crystal; space group; method; remark; bandgap calculated with G0W0 [eV]; measured
Li3NaO4Rb4; Cm, #8; G0W0 from r2SCAN; -; 4.56; -
In2O3; P-3, #147; G0W0 from r2SCAN; -; 2.68; In2O3 (phase not stated): optical gap = 3.7 eV (direct)
Bi2F4S; Cmcm, #63; G0W0 from r2SCAN; -; 3.16; -
K2O8RbTa; I-42m, #121; G0W0 from r2SCAN; -; 6.84; -
BaO4Zn3; P3121, #152; G0W0 from r2SCAN; -; 3.49; -
Ca4Ta2O9; P-3c1; G0W0 from r2SCAN; -; 7.05; -
ordered Cs0.5Na0.5Si; I41/acd, #142; G0W0 from r2SCAN; -; 1.82; -
Ge3Se14Sm6; P3, #143; G0W0 from r2SCAN; 4f levels left out; 1.94; -